LaLuS$_2$ (space group P4/mmm) by PET-OMat-S (machine-learned potential) → excess enthalpy over a mechanical mixture of Fm$\bar{3}$m LaS and Fm$\bar{3}$m LuS 96.62 meV/atom